compound; system; functional; remark; preferred charge state for a Fermi level at the Si valence-band edge [e]; stable defect charge at the n-type limit of the Si gap (EF = E_CBM) [e]
SiO2 on Si(110); Si dangling bond (backed by three Si, a centre of the Pb family) near the interface, 0.8 Å into the Si from interface 2; DFT-HSE06; "one site in one model; shallow levels aren't counted"; 1; 0.00